Compound  Symmetry  System  Method  Remark  Energy of substitution [eV]
InGa3As4  Amm2  Hg substituting for In, 1 in 4  GGA-PBE  -  1.19
Pt2 S2 Se1 Te1  P3m1  antimony substituting for selenium (SbSe), 1 in 4  r²SCAN+rVV10  doubtful: it includes the strain energy of another functional's geometry  -0.18
AuSn2In2  C2  Li substituting for Au (site 1 of 2), 1 in 6  MACE-MPA-0 (machine-learned potential)  -  0.31
C2 Mg2 O3 Se3  C2  fluorine substituting for oxygen (FO) (3-fold site), 1 in 9  LDA  doubtful: it includes the strain energy of another functional's geometry  1.87
ordered LiCl0.5Br0.5  P4/mmm  calcium substituting for lithium (CaLi) (next to 2 Br and 4 Cl), 1 in 16  SevenNet-0 (machine-learned potential)  -  -1.37
Cu2 Mg1  R-3m  indium substituting for magnesium (InMg), under -1.5% of biaxial strain in the (111) plane, 1 in 8  SevenNet-0 (machine-learned potential)  -  0.23
La2 O3  P6/mmm  nitrogen substituting for oxygen (NO), 1 in 18  PW91  doubtful: it includes the strain energy of another functional's geometry  5.00
ordered Ge1.5Si1.5N4  P-6  indium substituting for germanium (InGe), 1 in 6  GGA-PBE  -  2.94
ordered MoS1.5Te0.5  P-6m2  arsenic substituting for tellurium (AsTe), 1 in 6  PBE+D3(BJ)  -  -0.03
Mo3 S4 Se4 W1  P3m1  tantalum substituting for molybdenum (TaMo) (site 1 of 3), 1 in 9  PET-OMat-S+D3(BJ) (machine-learned potential)  -  -0.21
1T-TiS2  P-3m1  V substituting for Ti, under +1% of biaxial strain in the (0001) plane, 1 in 9  MACE-MPA-0 (machine-learned potential)  doubtful: it includes the strain energy of another functional's geometry  1.45
As1 Ga1 In1 P1  Cm  silicon substituting for phosphorus (SiP) (next to 3 Ga and 1 In), 1 in 8  r²SCAN  doubtful: it includes the strain energy of another functional's geometry  1.54
half-Heusler ScAuSn  -  bismuth substituting for tin (BiSn), 1 in 8  GGA-PBEsol  -  0.92
Ga3 N8 V3  P-6  oxygen substituting for nitrogen (O_N) (next to 3 V), 1 in 16  GGA-PBEsol  -  -2.26
ordered Si0.5Ge0.375Sn0.125  R3m  magnesium substituting for tin (MgSn), 1 in 4  r²SCAN  doubtful: it includes the strain energy of another functional's geometry  0.79
Bi2Sb2STe5  Cm  Mg substituting for Sb (site 1 of 2), 1 in 6  MACE-MPA-0+D3(BJ) (machine-learned potential)  -  -1.14
AlN  F-43m  Mg substituting for Al, 1 in 16  MACE-MPA-0 (machine-learned potential)  -  1.88
alpha-LiAlO2  R-3m  cadmium substituting for lithium (CdLi), 1 in 16  LDA  -  7.37
La5 Pb3  P63/mcm  strontium substituting for lanthanum (SrLa) (8-fold site), 1 in 20  MACE-MPA-0 (machine-learned potential)  -  0.24
Ba1 Li1 P1  P31m  selenium substituting for phosphorus (SeP) (next to 3 Ba and 6 Li), 1 in 9  MACE-MPA-0 (machine-learned potential)  -  -1.20
TaNbC2  P-6m2  Hf substituting for Nb, 1 in 8  vdW-DF  doubtful: it includes the strain energy of another functional's geometry  -0.56
Al3NPAs  Imm2  Sn substituting for Al (site 1 of 3), 1 in 15  PBEsol+D3(BJ)  doubtful: it includes the strain energy of another functional's geometry  1.52
Hf1 S5 Se1 Sn2  P3m1  chlorine substituting for selenium (ClSe), 1 in 4  r²SCAN  doubtful: it includes the strain energy of another functional's geometry  -0.52
S1 Sb2 Te2  R3m  bromine substituting for sulfur (BrS), 1 in 7  optB88-vdW  -  -0.48
ordered In0.25Al0.75As  P-43m  germanium substituting for aluminum (GeAl), 1 in 12  GGA-PBE  -  1.67
Mo1 S3 Te1 W1  P3m1  antimony substituting for tungsten (SbW), 1 in 4  PET-OMat-S+D3(BJ) (machine-learned potential)  -  4.49
Mo1 S2 Se2 W1  P3m1  phosphorus substituting for selenium (PSe) (next to 3 Mo), 1 in 8  PBE+D3(BJ)  -  1.19
MgTiO3  C2/m  P substituting for O (3-fold site), 1 in 18  MACE-MPA-0+D3(BJ) (machine-learned potential)  -  6.78
In3GaN4  P3m1  Pb substituting for Ga, 1 in 4  GGA-PBEsol  doubtful  2.34
Ga13Ge2  R-3m  Cl substituting for Ga (next to 2 Ge), 1 in 26  r²SCAN  -  -1.16
Be3 Mg1 O4  I-42m  gallium substituting for magnesium (GaMg), 1 in 8  MACE-MPA-0 (machine-learned potential)  -  1.83
MoVS4  P-6m2  Fe substituting for V, 1 in 4  r²SCAN+D3(BJ)  doubtful  1.95